DFT results

Task: estimate the PBEsol result for CoHf5 (Cmmm).
Answer: E_f 0.05 eV per atom

Q: What does SOGGA give for Si4Ge7C5 (Pm)?
A: The density of states N(E) averaged over approximately E_F ± 0.4 eV is 0.212 states/eV per atom.